Simulation summary

Q: What does r²SCAN give for CaAg(SeO3)2 (space group No. 15)?
A: The 4d orbital population per Ag atom (occupied states) is 9.4, the VBM-referenced center of mass of the occupied Ag 4d partial DOS is -3.41 eV, the 4p orbital population per Se atom (occupied states) is 2.1, the VBM-referenced center of mass of the occupied Se 4p partial DOS is -5.20 eV, the 2p orbital population per O atom (occupied states) is 4.9 and the VBM-referenced center of mass of the occupied O 2p partial DOS is -3.07 eV.

Q: What does r²SCAN give for Gd3VO7 (space group No. 20)?
A: The 2p orbital population per O atom (occupied states) is 4.8 and the VBM-referenced center of mass of the occupied O 2p partial DOS is -2.11 eV.

Q: What does r²SCAN+U+rVV10 give for Cs3CuCd2Cl9 (space group No. 12)?
A: The 3p orbital population per Cl atom (occupied states) is 5.7 and the VBM-referenced center of mass of the occupied Cl 3p partial DOS is -1.52 eV.

Task: estimate the r²SCAN result for YPdPt4Al2 (space group No. 139).
Answer: 3p orbital population per Al atom (occupied states) 2.2 and occupied Al 3p band center relative to the Fermi level -5.19 eV

Task: estimate the r²SCAN result for IrPd2In3 (space group No. 65).
Answer: 5d orbital population per Ir atom (occupied states) 8.2, occupied Ir 5d band center relative to the Fermi level -2.60 eV, 4d orbital population per Pd atom (occupied states) 9.4, occupied Pd 4d band center relative to the Fermi level -3.42 eV, 5s orbital population per In atom (occupied states) 1.0 and occupied In 5s band center relative to the Fermi level -7.03 eV

Task: estimate the r²SCAN result for Sn2(SO4)3 (space group R-3).
Answer: 5s orbital population per Sn atom (occupied states) 1.2, VBM-referenced center of mass of the occupied Sn 5s partial DOS -4.38 eV, 5p orbital population per Sn atom (occupied states) 0.9, VBM-referenced center of mass of the occupied Sn 5p partial DOS -6.31 eV, 3p orbital population per S atom (occupied states) 1.2 and VBM-referenced center of mass of the occupied S 3p partial DOS -6.91 eV

Q: What does r²SCAN give for LiYbBO3 (space group No. 14)?
A: The 5d orbital population per Yb atom (occupied states) is 0.9, the VBM-referenced center of mass of the occupied Yb 5d partial DOS is -7.83 eV, the 4f orbital population per Yb atom (occupied states) is 13.9, the VBM-referenced center of mass of the occupied Yb 4f partial DOS is -0.11 eV, the 2p orbital population per B atom (occupied states) is 1.1 and the VBM-referenced center of mass of the occupied B 2p partial DOS is -9.23 eV.

Q: What does r²SCAN give for L21 Ni2CuSn?
A: The 3d orbital population per Ni atom (occupied states) is 9.0, the occupied Ni 3d band center relative to the Fermi level is -1.85 eV, the 3d orbital population per Cu atom (occupied states) is 9.8, the occupied Cu 3d band center relative to the Fermi level is -3.05 eV, the 5s orbital population per Sn atom (occupied states) is 1.4 and the occupied Sn 5s band center relative to the Fermi level is -8.78 eV.

Task: estimate the r²SCAN+rVV10 result for GeH2SI2 (space group No. 36).
Answer: 4s orbital population per Ge atom (occupied states) 1.9, VBM-referenced center of mass of the occupied Ge 4s partial DOS -6.63 eV, 4p orbital population per Ge atom (occupied states) 1.9, 1s orbital population per H atom (occupied states) 0.6, VBM-referenced center of mass of the occupied H 1s partial DOS -7.13 eV and 3p orbital population per S atom (occupied states) 4.2

Q: What does r²SCAN give for BaPd3Ga2 (space group No. 191)?
A: The 4p orbital population per Ga atom (occupied states) is 2.3 and the occupied Ga 4p band center relative to the Fermi level is -3.17 eV.

Q: What does r²SCAN+rVV10 give for Ag2TaF8 (space group C2/m)?
A: The 4d orbital population per Ag atom (occupied states) is 9.6, the occupied Ag 4d band center relative to the Fermi level is -1.81 eV, the 5d orbital population per Ta atom (occupied states) is 2.0, the occupied Ta 5d band center relative to the Fermi level is -6.28 eV, the 2p orbital population per F atom (occupied states) is 5.6 and the occupied F 2p band center relative to the Fermi level is -4.53 eV.

Q: What does r²SCAN+U+rVV10 give for K2TlVCl6 (space group No. 2)?
A: The 3p orbital population per K atom (occupied states) is 6.0, the VBM-referenced center of mass of the occupied K 3p partial DOS is -12.34 eV, the 6s orbital population per Tl atom (occupied states) is 1.9, the VBM-referenced center of mass of the occupied Tl 6s partial DOS is -3.24 eV, the 6p orbital population per Tl atom (occupied states) is 0.8 and the 3d orbital population per V atom (occupied states) is 3.4.

Q: What does r²SCAN give for La2Ti3O9 (space group No. 2)?
A: The 2p orbital population per O atom (occupied states) is 4.8 and the VBM-referenced center of mass of the occupied O 2p partial DOS is -1.89 eV.

Q: What does r²SCAN give for LaZnIn3 (space group I4mm)?
A: The 5d orbital population per La atom (occupied states) is 2.2, the occupied La 5d band center relative to the Fermi level is -2.29 eV, the 4f orbital population per La atom (occupied states) is 0.2, the occupied La 4f band center relative to the Fermi level is -1.28 eV, the 3d orbital population per Zn atom (occupied states) is 9.9 and the occupied Zn 3d band center relative to the Fermi level is -8.02 eV.

Task: estimate the r²SCAN result for Y2ZrIn (space group No. 123).
Answer: 5p orbital population per In atom (occupied states) 2.6 and occupied In 5p band center relative to the Fermi level -1.86 eV

Task: estimate the r²SCAN result for Mg8NiSn2 (space group No. 71).
Answer: 3d orbital population per Ni atom (occupied states) 9.1, occupied Ni 3d band center relative to the Fermi level -1.68 eV, 5s orbital population per Sn atom (occupied states) 1.8, occupied Sn 5s band center relative to the Fermi level -7.69 eV, 5p orbital population per Sn atom (occupied states) 4.4 and occupied Sn 5p band center relative to the Fermi level -2.85 eV

Task: estimate the r²SCAN result for Pu3Si2 (space group P21/c).
Answer: 6d orbital population per Pu atom (occupied states) 2.3, occupied Pu 6d band center relative to the Fermi level -2.25 eV, 5f orbital population per Pu atom (occupied states) 5.3, occupied Pu 5f band center relative to the Fermi level -1.12 eV, 3p orbital population per Si atom (occupied states) 2.6 and occupied Si 3p band center relative to the Fermi level -2.23 eV

Task: estimate the r²SCAN result for ZrIr3 (space group No. 194).
Answer: 4d orbital population per Zr atom (occupied states) 3.0, occupied Zr 4d band center relative to the Fermi level -3.01 eV, 5d orbital population per Ir atom (occupied states) 7.9 and occupied Ir 5d band center relative to the Fermi level -3.05 eV

Task: estimate the r²SCAN result for FeCu2 (space group No. 139).
Answer: 3d orbital population per Fe atom (occupied states) 6.7, occupied Fe 3d band center relative to the Fermi level -2.86 eV, 3d orbital population per Cu atom (occupied states) 9.8 and occupied Cu 3d band center relative to the Fermi level -3.17 eV

Task: estimate the r²SCAN result for La8Pt5Au (space group No. 82).
Answer: 5d orbital population per Au atom (occupied states) 9.5 and occupied Au 5d band center relative to the Fermi level -5.24 eV

Task: estimate the r²SCAN+rVV10 result for BaGa2As2 (space group No. 14).
Answer: 5p orbital population per Ba atom (occupied states) 6.0, VBM-referenced center of mass of the occupied Ba 5p partial DOS -13.52 eV, 4s orbital population per Ga atom (occupied states) 1.1, VBM-referenced center of mass of the occupied Ga 4s partial DOS -6.37 eV, 4p orbital population per Ga atom (occupied states) 2.0 and 4s orbital population per As atom (occupied states) 1.6

Q: What does r²SCAN give for ordered Hf0.5Ti0.5VGe (space group No. 107)?
A: The 5d orbital population per Hf atom (occupied states) is 3.2, the occupied Hf 5d band center relative to the Fermi level is -2.26 eV, the 3d orbital population per Ti atom (occupied states) is 2.9, the occupied Ti 3d band center relative to the Fermi level is -1.49 eV, the 3d orbital population per V atom (occupied states) is 4.0 and the occupied V 3d band center relative to the Fermi level is -1.61 eV.

Q: What does r²SCAN give for Y4Rh7As6 (space group No. 229)?
A: The 4d orbital population per Y atom (occupied states) is 2.1, the occupied Y 4d band center relative to the Fermi level is -3.57 eV, the 4d orbital population per Rh atom (occupied states) is 8.3, the occupied Rh 4d band center relative to the Fermi level is -3.06 eV, the 4s orbital population per As atom (occupied states) is 1.5 and the occupied As 4s band center relative to the Fermi level is -12.21 eV.

Q: What does r²SCAN+rVV10 give for K6MoP4 (space group No. 186)?
A: The 3p orbital population per K atom (occupied states) is 6.0, the VBM-referenced center of mass of the occupied K 3p partial DOS is -14.31 eV, the 4d orbital population per Mo atom (occupied states) is 5.1, the 3p orbital population per P atom (occupied states) is 4.3 and the VBM-referenced center of mass of the occupied P 3p partial DOS is -1.30 eV.

Task: estimate the r²SCAN+rVV10 result for BaMgS2 (space group Pnma).
Answer: 5p orbital population per Ba atom (occupied states) 6.0, VBM-referenced center of mass of the occupied Ba 5p partial DOS -11.73 eV, 3p orbital population per S atom (occupied states) 5.5 and VBM-referenced center of mass of the occupied S 3p partial DOS -1.38 eV

Q: What does r²SCAN give for SrCaAgIn (space group F-43m)?
A: The 4d orbital population per Ag atom (occupied states) is 9.9, the occupied Ag 4d band center relative to the Fermi level is -4.52 eV, the 5s orbital population per In atom (occupied states) is 1.6, the occupied In 5s band center relative to the Fermi level is -5.18 eV, the 5p orbital population per In atom (occupied states) is 3.3 and the occupied In 5p band center relative to the Fermi level is -1.02 eV.

Task: estimate the r²SCAN+rVV10 result for Ba2MgAu3Sb4 (space group No. 115).
Answer: 5p orbital population per Ba atom (occupied states) 6.0, occupied Ba 5p band center relative to the Fermi level -14.23 eV, 5d orbital population per Au atom (occupied states) 9.7, occupied Au 5d band center relative to the Fermi level -5.05 eV, 5s orbital population per Sb atom (occupied states) 1.8 and occupied Sb 5s band center relative to the Fermi level -9.69 eV

Task: estimate the r²SCAN+rVV10 result for C8H23Cl2N3V (space group No. 9).
Answer: 2p orbital population per N atom (occupied states) 3.5, VBM-referenced center of mass of the occupied N 2p partial DOS -5.14 eV, 1s orbital population per H atom (occupied states) 0.6, VBM-referenced center of mass of the occupied H 1s partial DOS -5.84 eV, 3d orbital population per V atom (occupied states) 3.4 and VBM-referenced center of mass of the occupied V 3d partial DOS -2.41 eV

Task: estimate the r²SCAN result for TiZn6 (space group R-3m).
Answer: 3d orbital population per Ti atom (occupied states) 3.5, occupied Ti 3d band center relative to the Fermi level -1.57 eV, 3d orbital population per Zn atom (occupied states) 10 and occupied Zn 3d band center relative to the Fermi level -7.54 eV

Task: estimate the r²SCAN result for La3Ni2In3 (space group No. 12).
Answer: 5d orbital population per La atom (occupied states) 2.2, occupied La 5d band center relative to the Fermi level -2.07 eV, 4f orbital population per La atom (occupied states) 0.2, occupied La 4f band center relative to the Fermi level -1.42 eV, 3d orbital population per Ni atom (occupied states) 8.9 and occupied Ni 3d band center relative to the Fermi level -1.99 eV

Q: What does r²SCAN give for Ce2Ir3Cu (space group No. 166)?
A: The 3d orbital population per Cu atom (occupied states) is 9.6 and the occupied Cu 3d band center relative to the Fermi level is -3.40 eV.

Q: What does r²SCAN give for SrCo2GeAs (space group No. 107)?
A: The 3d orbital population per Co atom (occupied states) is 8.0, the occupied Co 3d band center relative to the Fermi level is -2.01 eV, the 4s orbital population per Ge atom (occupied states) is 1.6, the occupied Ge 4s band center relative to the Fermi level is -9.11 eV, the 4p orbital population per Ge atom (occupied states) is 3.3 and the occupied Ge 4p band center relative to the Fermi level is -3.22 eV.